Computed values

Σ5 (210)[001] symmetric tilt grain boundary in CsCl-type NiAl, pulled along its normal at 0 K with the lateral lattice held, 88-site bicrystal 5.7 Å across at its narrowest with boundaries 14 Å apart, 450 eV cutoff, strain counted from the clean bicrystal's length by r²SCAN => distance between the Al-Ni neighbours that the load stretches most (at the highest stress) 3.47 Å, radius of the largest void, to the nearest nucleus, at the highest stress 2.2 Å, maximum relative lateral slip of neighbor atoms at the stress maximum 0.4 Å